Crystal	Space group	System	Method	Remark	Result	expt.
TiPt4Se5Te5	P3m1	Br substituting for Te (site 2 of 5), 1 in 15	r2SCAN+D3(BJ)	-	lattice constant a 3.843 Å; lattice constant c 27.75 Å; mean distance from the doped site to its 3 nearest neighbours 2.755 Å; change in volume per atom -0.225 %	-
Co5NiCu4	P3m1	Ir substituting for Co (site 1 of 5), 6.67% Ir	DFT (r2SCAN)	-	lattice constant a 2.493 Å; lattice constant c 20.82 Å; mean distance from the doped site to its 12 nearest neighbours 2.551 Å; change in volume per atom 1.320 %	-
BiO2	Pnna	-	DFT (r2SCAN)	-	lattice constant a 5.804 Å; lattice constant b 12.08 Å; lattice constant c 5.097 Å	-
chalcopyrite GaAgS₂	I-42d, No. 122	-	DFT (r2SCAN)	-	lattice constant a 5.751 Å; lattice constant c 10.40 Å	a = 5.755, c = 10.28 Å (chalcopyrite, 298 K)
MnAgBr₃	C2/m, No. 12	Hg replacing Ag (Hg_Ag), x_Hg = 25%	DFT (PBEsol)	-	lattice constant a 6.924 Å; lattice constant b 12.06 Å; lattice constant c 6.827 Å; mean distance from the doped site to its 3 nearest neighbours 2.809 Å; change in volume per atom 2.710 %	-
Bi₃SbSe₃Te₃	Cm, No. 8	Hf replacing Bi (Hf_Bi) (site 2 of 3), on 1 of 9 sublattice sites	r2SCAN+D3(BJ)	-	lattice constant a 7.481 Å; lattice constant b 4.209 Å; lattice constant c 19.85 Å; mean distance from the doped site to its 6 nearest neighbours 2.820 Å; change in volume per atom -0.793 %	-
W₅Ta₂	R-3m, No. 166	-	DFT (r2SCAN)	-	lattice constant a 4.519 Å; lattice constant c 19.46 Å; density 18.54 g/cm³; mean distance to the nearest neighbour 2.735 Å; shortest distance between two atoms 2.685 Å	-
Al₂GaInP₄	I-4, No. 82	-	DFT (r2SCAN)	-	lattice constant a 5.573 Å; lattice constant c 11.15 Å	-
TiHf₃Te₈	-	2D sheet	DFT (r2SCAN)	-	lattice constant a 7.915 Å; height between the outermost atoms 3.523 Å	-
LaYAl2	P4/mmm	Ge substituting for Al, 1 in 16	DFT (r2SCAN)	-	lattice constant a 3.710 Å; lattice constant c 7.398 Å; mean distance from the doped site to its 13 nearest neighbours 3.373 Å; change in volume per atom -0.089 %	-
TiSnAg₂Te₄	Fmm2, No. 42	-	DFT (r2SCAN)	-	lattice constant a 8.841 Å; lattice constant b 9.830 Å; lattice constant c 12.34 Å; density 5.527 g/cm³; mean distance to the nearest neighbour 2.708 Å; mean distance from Ag to its 4 nearest neighbours 2.819 Å	-
Zn₂Cd₃Se₂Te₃	R3m, No. 160	-	hybrid DFT (HSE06)	-	lattice constant a 4.403 Å; lattice constant c 53.97 Å; density 5.546 g/cm³; mean distance to the nearest neighbour 2.640 Å; shortest distance between two atoms 2.468 Å	-
AlGa₂Sr	Pnma, No. 62	Si replacing Al (Si_Al), on 1 of 8 sublattice sites	DFT (r2SCAN)	-	lattice constant a 7.572 Å; lattice constant b 4.188 Å; lattice constant c 11.44 Å; mean distance from the doped site to its 5 nearest neighbours 2.630 Å; change in volume per atom -0.608 %	-
ZrHf₃S₇Se	P3m1, No. 156	Sb replacing Hf (Sb_Hf) (site 2 of 3), on 1 of 12 sublattice sites	r2SCAN+D3(BJ)	-	lattice constant a 3.667 Å; lattice constant c 23.67 Å; mean distance from the doped site to its 6 nearest neighbours 2.649 Å; change in volume per atom 0.778 %	-
fluorite-type CoSi2	Fm-3m	Ti substituting for Si, 1 in 16	DFT (r2SCAN)	-	lattice constant a 5.349 Å; mean distance from the doped site to its 4 nearest neighbours 2.346 Å; change in volume per atom 1.919 %	-
Mo₂TaC	P6₃/mmc, No. 194	-	DFT (r2SCAN)	-	lattice constant a 3.018 Å; lattice constant c 14.26 Å; density 11.37 g/cm³; mean distance to the nearest neighbour 2.317 Å; shortest distance between two atoms 2.107 Å	-
AlN	Fm-3m, No. 225	Au replacing Al (Au_Al), on 1 of 16 sublattice sites	DFT (r2SCAN)	-	lattice constant a 4.089 Å; mean distance from the doped site to its 6 nearest neighbours 2.171 Å; change in volume per atom 3.866 %	-
VNb₂O₆	P4₂/mnm, No. 136	In replacing vanadium (In_V), on 1 of 4 sublattice sites	DFT (r2SCAN)	not the ground state	lattice constant a 4.780 Å; lattice constant c 9.174 Å; mean distance from the doped site to its 6 nearest neighbours 2.148 Å; change in volume per atom 1.793 %	-
CrZr₃Se₆	R-3, No. 148	-	DFT (r2SCAN)	-	lattice constant a 6.498 Å; lattice constant c 19.13 Å	-
AlGa₂InIrCa	Pmma, No. 51	Zr replacing Ca (Zr_Ca), on 1 of 4 sublattice sites	DFT (r2SCAN)	-	lattice constant a 7.752 Å; lattice constant b 4.160 Å; lattice constant c 7.012 Å; mean distance from the doped site to its 13 nearest neighbours 3.165 Å; change in volume per atom -2.749 %	-
AlCu₂Ba	Pmmn, No. 59	-	DFT (r2SCAN)	-	lattice constant a 4.330 Å; lattice constant b 7.040 Å; lattice constant c 6.063 Å; density 5.236 g/cm³; mean distance to the nearest neighbour 2.652 Å; shortest distance between two atoms 2.476 Å	-
AlAu₆MgBa₂	R-3m, No. 166	Eu replacing Ba (Eu_Ba), on 1 of 6 sublattice sites	DFT (PBEsol)	-	lattice constant a 6.851 Å; lattice constant c 17.92 Å; mean distance from the doped site to its 16 nearest neighbours 3.693 Å; change in volume per atom -0.790 %	-
Hg₇Se₂Te₅	P1, No. 1	-	DFT (r2SCAN)	-	lattice constant a 4.573 Å; lattice constant b 7.921 Å; lattice constant c 13.68 Å	-
Al₂Ga₆As₇Sb	Pmm2, No. 25	Se replacing As (Se_As) (site 3 of 4), on 1 of 14 sublattice sites	DFT (r2SCAN)	-	lattice constant a 8.110 Å; lattice constant b 8.185 Å; lattice constant c 5.743 Å; mean distance from the doped site to its 4 nearest neighbours 2.577 Å; change in volume per atom 1.391 %	-